Simulation summary

Within PET-OMAD-S (machine-learned potential), WTiO4 (Cmmm) (-0.75% biaxial strain in the (001) plane) is found to have an energy relative to the unstrained cell of 1.563 meV/atom and a mean in-plane stress, positive in tension of -3.048 GPa.

Within GGA-PBEsol, Pt₂NiAg₂Cu₇ (Pmmm) (ε_biax = -1.2% in the (001) plane) is found to have an energy relative to the unstrained cell of 2.069 meV/atom and a mean in-plane stress, positive in tension of -2.093 GPa.

Within PET-OMat-S (machine-learned potential), HInO₂ (Pmn2₁) (-3% [001] uniaxial strain) is found to have an energy relative to the unstrained cell of 4.602 meV/atom and a uniaxial stress, positive in tension of -4.590 GPa.

Ge₃Si (Pmn2₁) (+1.5% [001] uniaxial strain) was studied in MACE-MPA-0 (machine-learned potential), where its energy relative to the unstrained cell equals 1.842 meV/atom and its uniaxial stress, positive in tension equals 1.725 GPa.

Within rSCAN, zinc-blende CdTe (F4̄3m) (+2.4% [001] uniaxial strain) is found to have an energy relative to the unstrained cell of 1.473 meV/atom and a uniaxial stress, positive in tension of 0.615 GPa.

cristobalite-type BPO₄ (ε_biax = +0.75% in the (001) plane) was studied in r2SCAN meta-GGA, where its energy relative to the unstrained cell equals 0.062 meV/atom and its mean in-plane stress, positive in tension equals 0.671 GPa.

Within PBE+D3, calcite-type MgCO₃ (+3.6% axial strain along [112̄0] at fixed cross-section) is found to have an energy relative to the unstrained cell of 8.321 meV/atom and a uniaxial stress, positive in tension of 7.271 GPa.

TaNb₃N₄ (Pmm2) (-3% (001) biaxial strain, out-of-plane dimension fixed) was studied in GGA-PBE (remark: doubtful), where its energy relative to the unstrained cell equals 50.65 meV/atom.